Computed values

With vdW-DF3-opt2, we obtain for Au9Ag2Sn (P4/mmm) a density of states within about 0.4 eV of the Fermi energy of 0.341 states/eV per atom.

With LDA, we obtain for a neutral Zn vacancy (VZn) (next to 4 S) in HgZn4S3Te2 (Cm) (cell size N_atoms = 30) a calculated largest eigenvalue gap in the neighborhood of the Fermi level of 0.851 eV and a calculated HOMO-LUMO gap of 0.000 eV.

Calculations on a Ga-for-Si substitution (GaSi) (site 1 of 10) in GeSi13C2 (Cm) (1-in-26 replacement) with HSE06 yield a density of states within about 0.4 eV of the Fermi energy of 0.089 states/eV per atom.

With r2SCAN+D3(BJ)-ATM, we obtain for Cd2OSe (Cmc21) a density of states within about 0.2 eV of the Fermi energy of 0.046 states/eV per atom.

Calculations on the (100) surface of Sc5GeTe4 (I4/m) (13.7 Å film) with PBEsol yield a γ_surf of 0.88 J/m2.

With PBEsol, we obtain for Fe4Pd3Ni (C2/m) a net magnetization of 1.61 μ_B/atom.

Calculations on Pt substituting for Pd in LaYPd2 (P4/mmm) (1 in 16) with HSE12 yield a density of states within about 0.4 eV of the Fermi energy of 0.576 states/eV per atom.

With HSE06, we obtain for Cs2InCrI3Cl3 (Fmm2) a heat of formation of -1.38 eV/atom.